compound & system & theory & remark & quadrupole coupling constant C_Q of ¹¹⁵In [MHz] \\
\hline
amorphous InGaZnO4 (cooled at 3 K/ps) & In atom (bonded to 5 O; 3.78 Å from the defect) at an O vacancy (charge 0; the missing O was bonded to 2 Ga and 1 Zn; nearest metals Ga at 1.4 Å, Zn at 1.4 Å, Ga at 2.1 Å, Zn at 3.5 Å and Zn at 3.6 Å) & LAK on r²SCAN geometries & such values missed their lab check, which had only other elements; a learned potential made the glass; the sign means little, as η is near 1 & -139 \\